Tl2IBr (space group Fm-3m) / DD-r2SCANH with spin-orbit coupling / excess of the least direct gap over the band gap by DD-r2SCANH 0.79 eV
LaUN2 (space group R-3m) / PBE / density 10.46 g/cm³ / energy above competing phases -47 meV/atom / cohesive energy 6.61 eV/atom / states at Fermi level 1.38 per eV per atom
ZrIn2F6 (space group Pnnm) / PBE / volume 27.2 Å³ per atom
GaHg2TlSe4 (space group P-42_1c) / r²SCAN / density 7.19 g/cm³ / energy above competing phases 11 meV/atom / cohesive energy 2.46 eV/atom